Calculated properties

Calculations on the reaction Mo((CH3)3CN)2Cl2(g) + 2 Zn(C2H5)2(g) → Mo(s) + 2 Zn(C2H5)Cl(g) + 2 CH3C(CH2)CH3(g) + 2 C2H4(g) + 2 H2(g) + N2(g) with rev-vdW-DF2 (remark: this method missed its lab check, putting depositions too far uphill) yield a ΔE_elec of reaction of 2.67 eV, a ΔrG at 200 °C, pi = 1 bar for every gas of -2.15 eV, a ΔrG at 300 °C, pi = 1 bar for every gas of -3.01 eV and a ΔrG at 400 °C, pi = 1 bar for every gas of -3.87 eV.
With r2SCAN+rVV10, we obtain for the reaction Hf(NMe2)3* → Hf(NMe2)2* + NMe2* (further dissociation; following Hf(NMe2)4 → Hf(NMe2)3* + NMe2*; the grafted Hf is bonded to three O of the surface) on bare m-ZrO2(-111) (1.33 nm² surface cell) a zero-point energy correction to the activation energy of -0.01 eV and a zero-point energy correction to the reaction energy of 0.00 eV.
With transition-state theory on r2SCAN+rVV10, we obtain for the reaction Si-O + H2O → Si-OH + H-O of one molecule with one Si-O bond in amorphous ZrSiO4 (at one 1.64 Å bond picked for a low transition state, with the attacked Si bonded to 4 O, and the leaving O to 1 Si and 2 Zr at angles of 100° and 137° to the bond) (remark: not checked against measurements; a learned potential made the glass; other bonds change too; the highest of 2 saddles; includes the molecule's move from another atom, where it may react more easily; the attacked bond doesn't fully break; no tunnelling or back reaction) a log10 of the frequency factor in s⁻¹ at 25 °C, zero-point term included of 14.6, a log10 of the frequency factor in s⁻¹ at 400 °C, zero-point term included of 13.6 and a log10 of the frequency factor in s⁻¹ at 900 °C, zero-point term included of 13.3.
With ωB97M-V//ωB97X-D3(BJ), we obtain for the gas-phase dissociation Pt(PMe3)⁻ → Pt⁻ + PMe3 (remark: not checked against measurements; includes a large, rough spin-orbit shift; more diffuse functions might bind the anion more) an energy of dissociation at 0 K of 1.27 eV.
With r2SCAN+rVV10 with HSE06 band edges, we obtain for the Mo_i defect in TeZn (under the most favourable growth conditions for the dopant, Δμ_Mo = 0 eV relative to the elemental phase) (remark: a lower state may be missing; an unsure finite-size correction; not checked against measurements) a defect formation energy of the +3 charge state for EF at the valence band edge of 1.90 eV.
With scalar-relativistic MP2, we obtain for an isolated neutral B–Te atom pair (pair energy minus the sum of the isolated-atom energies, lowest state found) (remark: not checked against measurements) a two-body interaction energy at 0.15 Å separation of 8598.7 eV, a two-body interaction energy at 0.2 Å separation of 5052.5 eV, a two-body interaction energy at 0.25 Å separation of 3166.4 eV, a two-body interaction energy at 0.3 Å separation of 2084.8 eV, a two-body interaction energy at 0.35 Å separation of 1442.7 eV and a two-body interaction energy at 0.4 Å separation of 1041.4 eV.
With DFT-r2SCAN, we obtain for interstitial F at the metastable form of the coincidence interface of IrAl(110) with O-terminated α-quartz SiO2(0001) (one solute atom per 1.27 nm², matched at 10:6 surface cells, rotated by 0°, SiO2 strained by 1.4% and -0.6%) (remark: this method missed its lab check; an idealized interface, with no sites tried inside the SiO2; the partner has distorted; the clean interface may be only metastable; the host has moments that may be an artifact; the conductor would break within itself first; the fracture surfaces are metastable; the bare oxygen-rich face may have a lower form) a change in ideal work of separation per segregant atom, Rice-Wang thermodynamic model, segregant on the IrAl fracture surface (negative if embrittling) of -1.52 eV and a segregation-induced change in W_sep per unit area (solute staying on the IrAl fracture surface) of -0.19 J m⁻².
With r2SCAN-D4//ωB97X-D3(BJ), we obtain for WO2Br⁻ formation by electron attachment to gas-phase WO2Br2 with loss of a neutral bromine atom (remark: not checked against measurements) a thermochemical threshold at 0 K of 1.76 eV.
With DFT-HSE06, we obtain for interstitial hydrogen in amorphous indium gallium zinc oxide (In:Ga:Zn = 2:1:1) (mean over 8 sites with 3 In around the hydroxyl's O) (remark: a learned potential made the glass; not checked against measurements) a minimum single-hop proton migration barrier to another O, q = +1 of 0.75 eV.
With PBE0-D3(BJ), we obtain for the gas-phase reaction Mg(iBu)2 → MgH(iBu) + Me2C=CH2 (remark: not checked against measurements) a ΔH_rxn at 298 K of 95.7 kJ mol⁻¹ and a reaction entropy at a temperature of 298 K and a pressure of 1 bar of 172 J/(mol K).
Calculations on the As_O defect in monoclinic HfO2 (at the O site with 4 Hf neighbors (average distance 2.20 Å), spin moment 0 μB in the +5 charge state and 1 μB in the +4 charge state, with the +5 charge state in a metastable structure) with DFT-r2SCAN (remark: it has rearranged away from the named sites; one charge is never the lowest (negative U); an unsure charge correction) yield a total mass-weighted distortion ΔQ (+5/+4) of 7.08 amu^½ Å and a maximum ionic displacement between the +5 and +4 charge states of 0.56 Å.
With rev-vdW-DF2, we obtain for Ni/Si-terminated NiSi(111) with one Ni atom 1.7 Å below the surface replaced by Nb (b < a < c setting) (remark: metastable, as a structure with a displaced host atom lies lower) a height of the niobium atom over the uppermost atoms of the pristine surface of -1.13 Å, a distance of Nb from the ideal lattice position of 0.63 Å, a closest niobium–nickel contact distance of 2.53 Å, a closest niobium–silicon contact distance of 2.53 Å, a Nb Bader charge of 0.85 e and a max. host atom displacement of 1.08 Å.
Calculations on an In atom (bonded to 5 O and 1 H; to 6 O without the defect; 2.18 Å from the defect) at interstitial H (charge -1; as H on metal; nearest metals In at 1.8 Å, In at 2.0 Å, In at 2.2 Å, In at 3.0 Å and In at 3.4 Å) in amorphous In2O3 with LAK on r2SCAN geometries (remark: such values missed their lab check, which had only other elements; a learned potential made the glass; usually not the lowest form at this charge; includes a lasting rearrangement of the glass) yield a ¹¹⁵In quadrupolar coupling constant C_Q of 226 MHz.
Calculations on an isolated neutral Cr–Pd atom pair (pair energy minus the sum of the isolated-atom energies, lowest state found) with scalar-relativistic LDA (remark: not checked against measurements) yield a two-body interaction energy at 0.25 Å separation of 11200.4 eV, a two-body interaction energy at 0.3 Å separation of 7247.9 eV, a two-body interaction energy at 0.35 Å separation of 4861.9 eV, a two-body interaction energy at 0.4 Å separation of 3389.9 eV, a two-body interaction energy at 0.45 Å separation of 2429.3 eV and a two-body interaction energy at 0.5 Å separation of 1787.9 eV.
Calculations on anatase-type TiO2 with Ti-site co-doping by 2 Y and 1 Mo per 8 formula units (lowest in energy of the arrangements tried, cell shape and volume relaxed, space group P1) with DFT-PBEsol (remark: not checked against measurements; the anatase cell is partly reconstructed) yield a minimum Γ-point optical phonon wavenumber (24-atom cell, without LO/TO splitting) of 46 cm-1 and a max. optical phonon freq. at Γ (24-atom cell, no NAC) of 852 cm-1.
Calculations on the Si adatom on Ni/Si-terminated fluorite NiSi2(110) (ideal cut) with DFT-r2SCAN (remark: not checked against measurements; which defect holds an off-stoichiometry is unsure; this ideal face wouldn't be stable in equilibrium) yield an effective energy of formation at 300 °C with respect to the bulk stoichiometric crystal of -0.23 eV.
With r2SCAN+rVV10, we obtain for the reaction O-H* + RuO4 → O* and (RuO4·H)* on Ru(0001) surface covered by disordered RuO2 with 3.8 OH/nm² (Ru native-oxide model) (1.57 nm² supercell) (remark: one patch of a glass that a learned potential made; other bonds change too) a qB(reacting H, TS) from Bader charge analysis of 0.63 e.
Calculations on one Zr atom on free-standing graphene with a divacancy whose 4 rim atoms are each terminated by one H with r2SCAN+rVV10 (remark: this method missed its lab check) yield an ETS (through-sheet penetration, free atom = 0) of -1.97 eV, an energy at the through-sheet saddle point with respect to bulk zirconium of 3.99 eV and an energy relative to an adatom on the pristine sheet at the transition state for passing through of -0.10 eV.
With transition-state theory on optB88-vdW//r2SCAN+rVV10, we obtain for the reaction [C4H9O3P]H* + HfCl4 → [C4H9O3P]HfCl3* + HCl at a full inhibitor layer of butylphosphonic acid (bound by BuPO3H2 + OH* → PC4H10O3* + H2O; 5.6 per nm²) on OH-covered Cu2O(100) (5.6 bridging OH per nm²), a model for native Cu oxide (supercell area 1.43 nm², p_gas = 10 Pa) (remark: not checked against measurements; from a constrained structure, not a true saddle; the final products' energy is unknown; with estimated vibrations) a log10 of the site-normalized net reaction rate in s⁻¹ at 150 °C, with competing channels neglected of -48.1, a log10 of the site-normalized net reaction rate in s⁻¹ at 250 °C, with competing channels neglected of -39.0 and a log10 of the site-normalized net reaction rate in s⁻¹ at 350 °C, with competing channels neglected of -32.7.
Calculations on 1/2 Mo2O2Cl8(s) → MoCl4O(g) (crystal of discrete molecules packed in P-1, 1 f.u. in the primitive cell) with r2SCAN-D4//rev-vdW-DF2 (remark: the same calculation in rev-vdW-DF2 missed its lab check on differences between like compounds) yield a static energy of sublimation ΔE_sub, phonons and molecular vibrations excluded of 66.8 kJ mol⁻¹ and a ΔH_subl at T = 298 K of 61.9 kJ mol⁻¹.
With optB88-vdW//rev-vdW-DF2, we obtain for the reaction Co(CH3C(O)CHC(CH2)O)(acac)2* → Co(acac)2* + CH3C(O)CHC(CH2)O* on Co/Si-terminated CoSi(100) (acac: acetylacetonate) (remark: this method puts whole depositions too far uphill) a reaction energy with each species adsorbed separately of -0.38 eV.
Calculations on an O atom (of a hydroxyl; neighbours Ga at 1.98 Å (which has 3 O), In at 2.28 Å (5 O), In at 2.30 Å (6 O); H at 1.009 Å; 1.01 Å from the defect) at interstitial H (charge -1; as a hydroxyl; nearest metals Ga at 2.4 Å, In at 2.7 Å, In at 2.8 Å, In at 2.8 Å and In at 3.2 Å) in amorphous In-Ga-O with In:Ga = 2:1 with HSE06 ΔSCF on r2SCAN geometries (remark: a learned potential made the glass; it may ionize in a larger cell; metals trap two of the electrons, and in HSE06 such forms are almost never as stable as charge +1; without the cell's charged background, about 0.2 eV higher per unit of positive charge) yield an O 1s BE shift vs. mean O BE of the defect-free film of 1.21 eV.
Calculations on the gas-phase ion-pair formation e⁻ + SiH(OMe) → SiH⁻ + OCH3⁺ (rearranged) + e⁻ with r2SCAN-D4//ωB97X-D3(BJ) (remark: not checked against measurements) yield a thermochemical threshold at 0 K of 10.38 eV.
With r2SCAN with HSE06 band edges, we obtain for the Mg_Sr defect in cubic O3SrTi [Pm-3m, #221] (dopant-favourable growth limit, (Δμ_Mg, Δμ_Sr) = (-1.32, -2.34) eV with respect to the elements) (remark: not checked against measurements) a defect formation energy of the +2 charge state for EF at the valence band edge of 0.12 eV, a defect formation energy of the 0 charge state for EF at the valence band edge of 1.49 eV and a formation energy with the Fermi level at midgap of 1.49 eV.
With ωB97X-D3(BJ), we obtain for the gas-phase protolysis Ni(CH2CHCH2)Cp + HCOOH → Ni(HCOO)Cp + CH3CHCH2 an entropy of activation along the spin-triplet route from free reactants at 298 K (1 bar standard state) of -153.8 J/(mol K) and a vibrational zero-point energy of the triplet transition state relative to that of the isolated reactants of -10.8 kJ mol⁻¹.
With scalar-relativistic ωB97M-V, we obtain for an isolated neutral O–Hf atom pair (pair energy minus the sum of the isolated-atom energies, lowest state found) (remark: not checked against measurements) a two-body interaction energy at 0.2 Å separation of 9077.1 eV, a two-body interaction energy at 0.25 Å separation of 5536.9 eV, a two-body interaction energy at 0.3 Å separation of 3593.9 eV, a two-body interaction energy at 0.35 Å separation of 2401.0 eV, a two-body interaction energy at 0.4 Å separation of 1648.2 eV and a two-body interaction energy at 0.45 Å separation of 1165.4 eV.
Calculations on the aqueous oxidation of the Ge-Si bond of GeH(GeH3)(SiH3)-SiH3 (a cluster model of SiGe) by H2O2 (3 further explicit waters, etchant at 1 mol/L, an alternative to the lowest path found, one-step oxidation) with PBE0-D3(BJ)/SMD//B3LYP-D4 (remark: this method missed its lab check; ωB97M-V's barriers for Ge and SiGe are far above those from measured etch rates) yield a Gibbs free energy of activation ΔG‡ at 25 °C for the greatest climb from the reactants or any previously reached minimum of 119.6 kJ mol⁻¹.
Calculations on a Zn atom (bonded to 4 O; 3.39 Å from the defect) at an O vacancy (charge 0; the missing O was bonded to 3 In and 1 Zn; nearest metals In at 2.0 Å, In at 2.4 Å, Zn at 2.6 Å, In at 2.8 Å and Zn at 3.4 Å) in amorphous In-Zn oxide (In:Zn = 1:1) with LAK on r2SCAN geometries (remark: such values missed their lab check; a learned potential made the glass) yield a ⁶⁷Zn C_Q of 50.7 MHz.
Calculations on N on O's site in amorphous In-Ga oxide (In:Ga = 3:1) (at an O site originally bonded to Ga at 1.84 Å, Ga at 1.98 Å, In at 2.24 Å, In at 2.43 Å) with HISS (remark: a learned potential made the glass; not checked against measurements, and a related check on crystals missed; one site in one model) yield a transition level ε(+/−) measured down from the CBM of 0.69 eV and a transition level ε(+/−) measured from the VBM of 2.56 eV.
Calculations on a Zr atom (in C9H24N3Zr; bonded to 3 N, and to 3 O of the surface) of reacted Zr(NEtMe)4 (split into C9H24N3Zr (on O and Si) and C3H8N (on Si)) on dried non-crystalline SiO2 with strained, surface-exposed Si and free OH at an areal density of 1.4 nm⁻² (at a coverage of 0.69/nm²) with r2SCAN+rVV10 (remark: one small patch, and a learned potential made the glass; the surface is metastable, as it has a lower form; other products may be lower) yield a shortest Zr–N bond of 2.04 Å, a max. Zr-N bond distance of 2.51 Å, a shortest Zr–O bond length to the surface of 2.05 Å, a Zr-O bond length to surface (max) of 2.58 Å and a vertical position with respect to the top non-H surface atom prior to adsorption of 0.8 Å.
With DD-PBE0 on r2SCAN geometries, we obtain for an interstitial Li atom in porous organosilicate glass (SiCOH) with two methyls per three Si atoms (average of the lowest-energy sites of the cells) (remark: not checked against measurements; the glass is a bond-switching model) a transition level ε(+/0) measured from the VBM of 8.42 eV.
With ωB97M-V//ωB97X-D3(BJ), we obtain for C2F3Cl⁻(g) → C2F3⁻(g) + Cl(g) (parent molecule: chlorotrifluoroethylene) (remark: not checked against measurements) an energy of dissociation at 0 K of 2.01 eV.